Computed values

A Ga atom (bonded to 4 O at 1.80 to 1.92 Å) in amorphous phase of InGaZnO4 (3 K/ps quench) (undefected host, quenched structure no. 7) was studied in LAK on r²SCAN geometries (remark: such values missed their lab check; a learned potential made the glass), where its quadrupole coupling C_Q of ⁷¹Ga equals 20.4 MHz.